| Formula | Space group | Case | Theory | Remark | Result |
|---|---|---|---|---|---|
| Si2N2O | - | recoiling Si atom, sinoite structure, axes c < b < a, bonded to 3 N and 1 O, 200-atom cell at 0 K, kicked along [-1 0.3 -0.33], 23° from pointing at a bonded neighbour, on a line that passes 0.6 Å from the O atom 1.5 Å ahead, one trajectory after a recoil of 32.6 eV | PBEsol on r2SCAN geometries | not checked against measurements | stored defect energy after relaxation 6.73 eV |
| AlF3 | - | recoiling F atom, α-AlF3 structure, bonded to 2 Al, 176-atom cell at 0 K, kicked along [0.7 0.3 -1 0.95], 28° from pointing at a bonded neighbour, on a line that passes 0.8 Å from the F atom 5.0 Å ahead, one trajectory after a recoil of 42.8 eV | r2SCAN | not checked against measurements | stored defect energy after relaxation 5.55 eV |
| GaSb | F-43m, No. 216 | recoiling Sb atom, bonded to 4 Ga, 144-atom cell at 0 K, kicked along [-0.08 -1 -0.75], 33° from pointing at a bonded neighbour, on a line that passes 0.7 Å from the Sb atom 4.3 Å ahead, one trajectory after a recoil of 17.2 eV | r2SCAN | not checked against measurements | stored defect energy after relaxation 3.78 eV |
| InGaAs2 | - | recoiling Ga atom, CuAu-ordered zinc blende structure, bonded to 4 As, 144-atom cell at 0 K, kicked along [0.79 -1 -0.08], 30° from pointing at a bonded neighbour, on a line that passes 0.6 Å from the Ga atom 4.1 Å ahead, one trajectory after a recoil of 13.1 eV | PBEsol on r2SCAN geometries | not checked against measurements | stored defect energy after relaxation 3.92 eV |
| WS2 | - | recoiling S atom, 2H polytype, bonded to 3 W, 150-atom cell at 0 K, at r2SCAN+rVV10's lattice, kicked along [-0.18 -0.82 1 0.12], 50° from pointing at a bonded neighbour, on a line that passes 0.8 Å from the W atom 3.9 Å ahead, one trajectory after a recoil of 11.9 eV | HSE06 on r2SCAN geometries | not checked against measurements | stored defect energy after relaxation 6.26 eV |
| WSe2 | - | recoiling W atom, 2H polytype, bonded to 6 Se, 150-atom cell at 0 K, at r2SCAN+rVV10's lattice, kicked about 3° off the line of one of its bonds, towards that neighbour, 3° from pointing at a bonded neighbour, 131° from the c axis, on a line that passes 0.1 Å from the Se atom 2.5 Å ahead, one trajectory after a recoil of 17.2 eV | PBEsol on r2SCAN geometries | not checked against measurements | stored defect energy after relaxation 6.16 eV |
| GaN | P63mc, No. 186 | recoiling N atom, wurtzite structure, bonded to 4 Ga, 192-atom cell at 0 K, kicked about 3° off [000-1], 3° from pointing at a bonded neighbour, on a line that passes 0.1 Å from the Ga atom 1.9 Å ahead | r2SCAN molecular dynamics | not checked against measurements | stored energy of the relaxed damage for a recoil energy of 74 eV 8.16 eV |